Formula	Symmetry	Case	Functional	Remark	Energy of substitution [eV]
wurtzite CdTe	P63mc	Cu substituting for Cd, 1 in 18	DFT-PBEsol	-	1.2
D019 Ti3Sn	P63/mmc	Nb substituting for Sn, 1 in 6	DFT-r2SCAN	-	1.9
Ge2Si5C	Amm2	B substituting for C, 1 in 4	SevenNet-0 (machine-learned potential)	-	-1.2
Ag₂Mg₆Sr	P4/mmm, tetragonal	potassium on the strontium site, 1 of 4 replaced	DFT-HSE06	doubtful: it includes the strain energy of another functional's geometry	1.3
scheelite-type scandium vanadate	-	tantalum on the vanadium site, 1 of 8 replaced	DFT-r2SCAN	-	-1.6
Ge8Si5C3	Cm	P substituting for Si (site 1 of 5), 1 in 15	DFT-HSE06	doubtful: it includes the strain energy of another functional's geometry	0.3
Sn₃Bi₂As₆	Cm, monoclinic	indium on the tin site (site 1 of 3), 1 of 9 replaced	DFT-r2SCAN	doubtful: it includes the strain energy of another functional's geometry	-0.3
PtScRa₂O₆	Fm3̄m, cubic	chlorine on the oxygen site, 1 of 24 replaced	optB86b-vdW	doubtful: it includes the strain energy of another functional's geometry	1.5
Ca2RuAg3O6	C2/m	Hg substituting for Ag (3-fold site), 1 in 9	r2SCAN+D3(BJ)	not the ground state; doubtful: it includes the strain energy of another functional's geometry	-0.2
Sn₂CoMg₆	P6̄2m, hexagonal	copper on the magnesium site (13-fold site), 1 of 18 replaced	DFT-PBEsol	-	0.7
rocksalt indium monoselenide	-	ruthenium on the indium site, 1 of 16 replaced	optB86b-vdW	doubtful: it includes the strain energy of another functional's geometry	0.9
TiHf₂Se₂Te₄	-	arsenic on the tellurium site (next to 3 Hf) in a sheet, 1 of 12 replaced	DFT-PBEsol	-	0.9
AlPt₄Sr₂Si₃	C222, orthorhombic	barium on the strontium site, 1 of 6 replaced	DFT-r2SCAN	-	0.6
CoW	P6₃/mmc, hexagonal	nickel on the cobalt site, 1 of 18 replaced	MACE-MPA-0 (machine-learned potential)	-	0.0
hexagonal InGaO3	P63/mmc	Cu substituting for Ga, 1 in 6	DFT-HSE06	-	4.7
Ga₆Ti₁₀N	P3̄1m, trigonal	bismuth on the titanium site (site 2 of 3), 1 of 20 replaced	r2SCAN+D3(BJ)-ATM	-	2.1
AuSb	R3̄m, rhombohedral	tin on the antimony site, 1 of 14 replaced	GAM	doubtful: it includes the strain energy of another functional's geometry	-0.2
Ni₄CoHf	F4̄3m, cubic	gold on the nickel site, 1 of 16 replaced	DFT-HSE06	doubtful: it includes the strain energy of another functional's geometry	0.5
indium nitride	F4̄3m, cubic	selenium on the nitrogen site, 1 of 16 replaced	DFT-r2SCAN	doubtful	-0.1
ZnCaF₅	C2/c, monoclinic	aluminum on the zinc site, 1 of 4 replaced	DFT-PBEsol	-	-7.8
GaInNb₄B₂	P6̄m2, hexagonal	mercury on the gallium site, 1 of 4 replaced	PET-OMat-S (machine-learned potential)	-	1.2
beta-Al2TiO5	Cmcm	W substituting for Ti, 1 in 6	MS0	doubtful: it includes the strain energy of another functional's geometry	5.9
ScYB₄	P6/mmm, hexagonal	hafnium on the yttrium site, 1 of 9 replaced	DFT-PBEsol	-	-1.0
Cd2Zn5S5Se2	R3m	Cl substituting for S (site 4 of 5), 1 in 15	DFT-HSE06	doubtful: it includes the strain energy of another functional's geometry	1.3